DFT results

A (110) slab of monoclinic Fe3Ni2 (space group No. 12) (d_slab = 3.7 Å) was studied in DFT (PBEsol), where its magnetic moment per atom equals 1.95 μ_B/atom. Within DFT-LDA, the (11-20) surface of Hg3Zn2Se2Te3 (space group R3m) (8.9 Å film) (remark: doubtful: it includes the strain energy of another functional's geometry) is found to have a surface energy σ of 0.36 J/m2. A (100) slab of Fe2AlB2 MAB phase (d_slab = 8.7 Å) was studied in PET-OMat-S (machine-learned potential), where its surface energy σ equals 2.81 J/m2. Within DFT (PBE), PdPtCo2O4 (space group P2/m) is found to have a volume per atom of 10.5 Å^3/atom. Within WC, a (0001) slab of alpha-quartz germanium(IV) oxide (space group No. 154) (d_slab = 9.6 Å) is found to have a CBM depth below vacuum of 4.77 eV. Neutral interstitial N (N_{i}) in cubic Mg3NF3 (space group No. 221) (supercell size: 28 atoms, reference: pure elements) was studied in AM05 (remark: doubtful: it includes the strain energy of another functional's geometry), where its defect formation energy equals 4.51 eV. A (10-10) slab of hexagonal Pd6GeSi2 (space group No. 189) (d_slab = 17.0 Å) was studied in PET-OMat-S (machine-learned potential), where its surface energy σ equals 1.33 J/m2. Within DFT (PBEsol), trigonal Sc3InAl2N6 (space group No. 156) is found to have a cell parameter a of 3.092 Å and a lattice constant c of 15.15 Å. A W-on-Ta substitution (WTa) in trigonal HfTa2C3 (space group No. 164) (1 of 8 replaced) was studied in PET-OMat-S (machine-learned potential), where its energy of substitution equals 1.65 eV. A (10-10) slab of trigonal NiAgCu2 (space group No. 164) (d_slab = 9.2 Å) was studied in DFT (PBE), where its density of states within about 0.2 eV of the Fermi energy equals 0.658 states/eV per atom. Within HSEsol, a (010) slab of monoclinic BiSb (bismuth antimonide) (space group No. 11) (d_slab = 11.2 Å) is found to have an IP of 4.73 eV. Within DFT (PBE), a (10-10) slab of 4H-carborundum (space group No. 186) (film thickness: 8.0 Å, termination: H) is found to have an IP of 4.99 eV.